Crystal, Space group, System, Theory, Remark, Result
amorphous In-Ga-Zn oxide (In:Ga:Zn = 2:1:3), -, "Ga atom (bonded to 4 O at 1.82 to 1.88 Å), defect-free, quenched sample 1", DFT (r2SCAN), such values missed their lab check; a learned potential made the glass, gallium-71 quadrupolar coupling C_Q 15.4 MHz; asymmetry η_Q of the quadrupole coupling tensor 0.38
bare α-Al2O3(0001), -, "reaction MoCl5 → MoCl4* + Cl* (dissociative adsorption), 1.37 nm² cell", rev-vdW-DF2//r2SCAN+rVV10, r2SCAN+rVV10 missed its lab check on barriers; a lower path may exist; the saddle covers only part of the step, activation energy from the start of the reaction path 0.16 eV; transition-state energy relative to the separated reactants -2.69 eV
the reaction MoO(C6H6)* → MoO* + C6H6* on Mo(111), -, -, harmonic transition-state theory on r2SCAN+rVV10//rev-vdW-DF2, "the same calculation in rev-vdW-DF2 missed its lab check on barriers; no saddle, as the path falls straight to the products", "log10 k_fwd (s⁻¹) at 200 °C 6.3; log10 k_fwd (s⁻¹) at 300 °C 7.6; log10 k_fwd (s⁻¹) at 400 °C 8.4; lg(k_rev/s⁻¹) at 300 °C, site-normalised, unit coverages 8.9"
amorphous HfO2 with 6.7 OH per 100 Å² of surface, -, "reaction O-[C3H9Si]* + HfCp(NMe2)3 → O-Hf(C5H5)(NMe2)2* + [C3H9Si]NMe2 (HfCp(NMe2)3 = (cyclopentadienyl)tris(dimethylamido)hafnium) at a full inhibitor layer of (dimethylamino)trimethylsilane (bound by SiMe3(NMe2) + H* → SiC3H9* + C2H7N; 2.5 per nm²), 1.19 nm² periodic slab, gas held at 10 Pa", transition-state theory on optB88-vdW//r2SCAN+rVV10, "not checked against measurements; a higher saddle may lie on the way; from a constrained structure, not a true saddle; one patch of a glass that a learned potential made; the true top may be higher; with estimated vibrations", "log k (base 10, k in s⁻¹) for the surface reaction from the adsorbed state at 250 °C -17.5"
the gas-phase dissociative electron attachment e⁻ + HfClBr → HfCl + Br⁻, -, -, ωB97M-V//ωB97X-D3(BJ), not checked against measurements; spin-contaminated, thermodynamic threshold (T = 0 K) 1.26 eV
α-quartz SiO2, P3221, "Pt on Si's site, net spin 1 μB at charge +1 and 2 μB at charge 0", DFT (r2SCAN), the spin is unsure; a lower electronic state was found; such values missed their lab check, "reorganization energy in charge state +1, from the optimized geometry of charge state 0 0.93 eV; Huang–Rhys factor on the q = +1 potential energy surface, starting from the q = 0 structure 33; effective vibrational quantum ħΩ at charge +1 along the generalized coordinate Q between charge states +1 and 0 19 meV; reorganization energy in charge state 0, from the optimized geometry of charge state +1 1.22 eV; Huang–Rhys factor on the q = 0 potential energy surface, starting from the q = +1 structure 36; effective vibrational quantum ħΩ at charge 0 along the generalized coordinate Q between charge states +1 and 0 26 meV"
the reaction Me-amd* → CH3NC(CH3)NCH2* + H* on Al-terminated θ-CuAl2(001), -, "Me-amd: N,N'-dimethylacetamidinate", RPBE//rev-vdW-DF2, -, "intrinsic activation energy of the surface step, from the adsorbed reactant 1.48 eV"
gas-phase reaction [GaH2I]2 → 2 GaH2I, -, -, PBE0-D3(BJ), not checked against measurements, "heat of dissociation at 298 K 99.8 kJ mol⁻¹; entropy of reaction, ΔS_rxn (T = 298 K, P = 1 bar) 162 J/(mol K)"
"aqueous conversion of [VOF4(H2O)]²⁻ (octahedral, doublet) to [VOF4]²⁻ (trigonal bipyramidal, doublet)", -, H₂O(l) used to balance the equation, ωB97M-V/SMD//B3LYP-D4 with 12 explicit outer waters and a learned potential's vibrations, not checked against measurements; unsure by about 10 kJ/mol, standard Gibbs energy change at 25 °C 5.0 kJ mol⁻¹
the reaction RuO(dmpd)* → Ru(dmpd)* + O* on Ru(10-15), -, "dmpd: 2,4-dimethylpentadienyl", optB88-vdW//rev-vdW-DF2, "the same calculation in rev-vdW-DF2 missed its lab check; the barrier may be too low, as DFT didn't follow the whole path", "intrinsic activation energy of the surface step, from the adsorbed reactant 0.43 eV"
unpassivated Ir(111) surface, -, "reaction C5H5* → C5H4* + H* (ligand's decomposition on a metal; following CpH → C5H5* + H), cell cross-section 1.02 nm² parallel to the surface", r2SCAN+rVV10, -, zero-point correction to the activation barrier -0.19 eV; ZPE correction to the reaction energy -0.16 eV
sinoite (disilicon dinitride oxide), -, "vacancy on the silicon sublattice neighboring a hydrogen interstitial (V_{Si}–H_{i}), charge -2, spin 1/2, about C1 symmetry, nucleus: Si with 1 O at 1.63 Å and 3 N at 1.70 to 1.75 Å, 1.7 Å from the atom with the most spin", hybrid DFT (HSE06), the isotropic part lacks core polarization, Fermi-contact hyperfine coupling a for silicon-29 23.2 MHz; ²⁹Si anisotropic HFCC A_aniso (A∥ = A_iso + 2A_aniso) -2.55 MHz
a-InGaZnO4 (cooling rate 3 K/ps), -, "In atom (bonded to 6 O; 3.28 Å from the defect) at interstitial H (charge -1; as H on metal; nearest metals In at 1.9 Å, Zn at 1.9 Å, Zn at 2.5 Å, In at 3.2 Å and In at 3.3 Å)", HSE06 on r2SCAN geometries, "such values missed their lab check, which had only other elements; a learned potential made the glass; usually not the lowest form at this charge; includes a lasting rearrangement of the glass", C_Q (e²qQ/h) of ¹¹⁵In -332 MHz
4H-carborundum, -, "iridium interstitial (Ir_{i}), μ_tot(q = +2) = 1 μB, μ_tot(q = +1) = 0 μB, q = +2 in a metastable atomic configuration", DFT (r2SCAN), one charge is never the lowest (negative U); such values missed their lab check, emission linewidth at 0 K for electron capture by the +2 charge state 0.34 eV
wz-AlN with a cation-site Gd concentration of 16.7%, -, "film orientation (0001), +1% biaxial strain, Al40Gd8N48 simulation cell, one quasi-random structure", DFT (PBEsol), not checked against measurements, a lattice parameter 3.266 angstrom; cell length c 5.060 angstrom
a free-standing (111) film of 5 cation layers cut from cubic P-43m ZrO2, -, with 2 × (O replaced by 2 F) on each face per 45 Å² cell, r2SCAN+rVV10, "not checked against measurements; the film left that phase as it relaxed, and what it became depends on the search", "interlayer relaxation between cation layers 1 and 2 relative to the bulk (numbered from the surface, averaged over both faces) 3.9 %; interlayer relaxation between cation layers 2 and 3 relative to the bulk (numbered from the surface, averaged over both faces) 2.3 %"